1. underdense amorphous InGaZnO4 of density 4.75 g/cm³, O atom (bonded to 1 In and 2 Ga; 3.31 Å from the defect) at interstitial H (charge +1; as a hydroxyl; nearest metals Ga at 2.6 Å, In at 2.8 Å, Ga at 2.9 Å, Zn at 3.0 Å and Zn at 3.4 Å): r2SCAN meta-GGA (remark: not checked against measurements; a learned potential made the glass; without the cell's charged background, about 0.2 eV higher per unit of positive charge; with the core hole its sign may differ) O 1s BE shift (initial state only) vs. mean O BE of the defect-free film 0.57 eV, initial-state chemical shift of the O 1s XPS binding energy from the same atom's defect-free value 0.24 eV
2. amorphous mixed oxide of indium, gallium and zinc in the atomic proportions 2:1:3, O atom (bonded to 4 In; 3.80 Å from the defect) at an O vacancy (charge +2; the missing O was bonded to 2 In and 1 Zn; nearest metals Zn at 2.1 Å, In at 2.2 Å, In at 2.3 Å, In at 3.3 Å and Zn at 3.5 Å): r2SCAN meta-GGA (remark: not checked against measurements; a learned potential made the glass; without the cell's charged background, about 0.2 eV higher per unit of positive charge; with the core hole its sign may differ) O 1s BE shift (initial state only) vs. mean O BE of the defect-free film 0.04 eV, initial-state chemical shift of the O 1s XPS binding energy from the same atom's defect-free value -0.02 eV
3. amorphous mixed oxide of indium, gallium and zinc in the atomic proportions 1:3:6, O atom (neighbours Ga at 1.82 Å (which has 4 O), Zn at 1.87 Å (4 O), Zn at 1.90 Å (4 O); 2.68 Å from the defect) at interstitial H (charge -1; as H on metal; nearest metals Zn at 1.6 Å, Zn at 1.6 Å, In at 2.7 Å, Zn at 3.1 Å and Zn at 3.2 Å): r2SCAN meta-GGA (remark: not checked against measurements; a learned potential made the glass; usually not the lowest form at this charge; includes a lasting rearrangement of the glass; without the cell's charged background, about 0.2 eV higher per unit of positive charge; with the core hole its sign may differ) O 1s BE shift (initial state only) vs. mean O BE of the defect-free film -0.74 eV, initial-state chemical shift of the O 1s XPS binding energy from the same atom's defect-free value -1.12 eV
4. amorphous In-Ga-Zn oxide (In:Ga:Zn = 5:1:3), O atom (bonded to 3 In and 1 Zn; 3.09 Å from the defect) at an O vacancy holding two H (charge 0; as two H on metals; the missing O was bonded to 3 In and 1 Zn; nearest metals In at 2.0 Å, In at 2.5 Å, Zn at 2.5 Å, In at 2.7 Å and In at 2.8 Å): r2SCAN meta-GGA (remark: not checked against measurements; a learned potential made the glass; includes a lasting rearrangement of the glass; with the core hole its sign may differ) O 1s BE shift (initial state only) vs. mean O BE of the defect-free film 0.23 eV, initial-state chemical shift of the O 1s XPS binding energy from the same atom's defect-free value 0.05 eV
5. amorphous In-Ga-Zn oxide (In:Ga:Zn = 2:1:1), O atom (bonded to 2 In and 2 Zn; to 1 In and 3 Zn without the defect; 3.00 Å from the defect) at interstitial H (charge -1; as H on metal; nearest metals Zn at 1.6 Å, Zn at 1.7 Å, In at 2.6 Å, Ga at 2.9 Å and Zn at 3.2 Å): r2SCAN meta-GGA (remark: not checked against measurements; a learned potential made the glass; usually not the lowest form at this charge; includes a lasting rearrangement of the glass; without the cell's charged background, about 0.2 eV higher per unit of positive charge; with the core hole its sign may differ) O 1s BE shift (initial state only) vs. mean O BE of the defect-free film 0.30 eV, initial-state chemical shift of the O 1s XPS binding energy from the same atom's defect-free value 0.27 eV
6. amorphous In2O3, O atom (bonded to 4 In; 3.12 Å from the defect) at an O vacancy holding two H (charge 0; as two H on metals; the missing O was bonded to 4 In; nearest metals In at 2.1 Å, In at 2.4 Å, In at 2.7 Å, In at 2.8 Å and In at 3.5 Å): r2SCAN meta-GGA (remark: not checked against measurements; a learned potential made the glass; includes a lasting rearrangement of the glass; with the core hole its sign may differ) O 1s BE shift (initial state only) vs. mean O BE of the defect-free film 0.43 eV, initial-state chemical shift of the O 1s XPS binding energy from the same atom's defect-free value 0.16 eV
7. amorphous mixed oxide of indium, gallium and zinc in the atomic proportions 4:1:1, O atom (bonded to 2 In and 2 Ga; 3.10 Å from the defect) at interstitial H (charge -1; as a hydroxyl; nearest metals In at 2.4 Å, In at 2.5 Å, In at 2.8 Å, In at 2.9 Å and In at 2.9 Å): r2SCAN meta-GGA (remark: not checked against measurements; a learned potential made the glass; it may ionize in a larger cell; metals trap two of the electrons, and in HSE06 such forms are almost never as stable as charge +1; includes a lasting rearrangement of the glass; without the cell's charged background, about 0.2 eV higher per unit of positive charge; with the core hole its sign may differ) O 1s BE shift (initial state only) vs. mean O BE of the defect-free film 0.61 eV, initial-state chemical shift of the O 1s XPS binding energy from the same atom's defect-free value 0.18 eV
8. In-Zn-O in the amorphous phase (In:Zn at. ratio 1:2), O atom (bonded to 2 In and 2 Zn; 2.80 Å from the defect) at an O vacancy (charge +2; the missing O was bonded to 4 In; nearest metals In at 2.4 Å, In at 2.4 Å, In at 2.5 Å, In at 2.7 Å and Zn at 3.0 Å): r2SCAN meta-GGA (remark: not checked against measurements; a learned potential made the glass; the structure isn't a minimum in HSE06; without the cell's charged background, about 0.2 eV higher per unit of positive charge; with the core hole its sign may differ) O 1s BE shift (initial state only) vs. mean O BE of the defect-free film 0.48 eV, initial-state chemical shift of the O 1s XPS binding energy from the same atom's defect-free value 0.06 eV
9. amorphous mixed oxide of indium, gallium and zinc in the atomic proportions 1:2:1, O atom (bonded to 1 In and 2 Ga; 2.04 Å from the defect) at interstitial H (charge +1; as a hydroxyl; nearest metals Ga at 2.5 Å, In at 2.7 Å, Zn at 2.7 Å, In at 2.9 Å and Ga at 2.9 Å): r2SCAN meta-GGA (remark: not checked against measurements; a learned potential made the glass; without the cell's charged background, about 0.2 eV higher per unit of positive charge; with the core hole its sign may differ) O 1s BE shift (initial state only) vs. mean O BE of the defect-free film -0.26 eV, initial-state chemical shift of the O 1s XPS binding energy from the same atom's defect-free value 0.17 eV
10. amorphous Ga2O3, O atom (bonded to 3 Ga; 1.56 Å from the defect) at an O vacancy holding two H (charge +2; as one H on metal and a hydroxyl; the missing O was bonded to 4 Ga; nearest metals Ga at 1.8 Å, Ga at 2.1 Å, Ga at 2.2 Å, Ga at 2.4 Å and Ga at 3.3 Å): r2SCAN meta-GGA (remark: not checked against measurements; a learned potential made the glass; without the cell's charged background, about 0.2 eV higher per unit of positive charge; with the core hole its sign may differ) O 1s BE shift (initial state only) vs. mean O BE of the defect-free film 0.46 eV, initial-state chemical shift of the O 1s XPS binding energy from the same atom's defect-free value 0.63 eV
11. amorphous mixed oxide of indium, gallium and zinc in the atomic proportions 3:1:2, O atom (bonded to 3 In and 1 Zn; 2.91 Å from the defect) at an O vacancy (charge 0; the missing O was bonded to 1 In, 1 Ga and 2 Zn; nearest metals Ga at 1.7 Å, In at 1.9 Å, Zn at 2.4 Å, Zn at 2.9 Å and Zn at 2.9 Å): r2SCAN meta-GGA (remark: not checked against measurements; a learned potential made the glass; includes a lasting rearrangement of the glass; with the core hole its sign may differ) O 1s BE shift (initial state only) vs. mean O BE of the defect-free film -0.40 eV, initial-state chemical shift of the O 1s XPS binding energy from the same atom's defect-free value -0.36 eV
12. amorphous In-Ga-Zn oxide (In:Ga:Zn = 3:2:1), O atom (bonded to 1 In, 2 Ga and 1 Zn; 2.38 Å from the defect) at an O vacancy holding one H (charge -1; as H on metal; the missing O was bonded to 2 In and 2 Ga; nearest metals Ga at 2.0 Å, In at 2.1 Å, In at 2.2 Å, Ga at 2.2 Å and In at 3.5 Å): r2SCAN meta-GGA (remark: not checked against measurements; a learned potential made the glass; metals trap two of the electrons, and in HSE06 such forms are almost never as stable as charge +1; without the cell's charged background, about 0.2 eV higher per unit of positive charge; with the core hole its sign may differ) O 1s BE shift (initial state only) vs. mean O BE of the defect-free film -0.18 eV, initial-state chemical shift of the O 1s XPS binding energy from the same atom's defect-free value -0.33 eV